When BaSrLaTaO6 (Cm) (+3% strain along the [001] axis, no transverse cell relaxation) is calculated with sX-LDA, the computed direct band gap is 4.878 eV.

We ran r2SCAN0 on Sc3IrO6 (R-3) (+1% equibiaxial strain in (0001)) and found that its computed direct band gap is 4.927 eV.

When MgAs4O8 (P-1) is calculated with HSE06+D3(BJ), the computed direct band gap is 2.886 eV.

We ran HSE06 hybrid DFT on Al4SiO8 (C2/m) (-3.6% equibiaxial strain in (001)) and found that its computed direct band gap is 7.266 eV and its average in-plane stress (σxx + σyy)/2 (tensile > 0) is -14.25 GPa. When unstrained Al4SiO8 (mullite, Pbam) is measured, the band gap is 7.7 eV (single crystal, electron energy loss).

When ICl3 (P-1) (under 0.5 GPa) is calculated with rev-vdW-DF2, the computed direct band gap is 1.387 eV.

We ran TASK on KMgBiI6 (P312) (+1.5% equibiaxial strain in (0001)) and found that its computed direct band gap is 3.868 eV.

When CO2 (Pbcn) is calculated with DD-r2SCANH+SOC, the computed direct band gap is 12.08 eV.

We ran GW (G₀W₀@HSE06) on TiRuAl2 (F-43m) (+0.75% biaxial strain in the (111) plane) and found that its computed direct band gap is 0.609 eV.